Computed values

crystal; symmetry; case; theory; remark; mean phonon thermal conductivity at 300 K from Boltzmann transport with the HSE06 hybrid functional [W/mK]; κ_L along the lowest-κ direction at 300 K (HSE06, BTE) [W/mK]; lattice thermal conductivity anisotropy ratio κ_max/κ_min at 300 K (BTE, HSE06); κ_l,avg (HSE06, T = 300 K, grain size 20 nm) [W/mK]
AlB2O6V; R-3, No. 148; temperature: 300, grain: 20; Boltzmann equation in the hybrid HSE06; without scattering by spins; 33.23; 30.91; 1.11; 11.3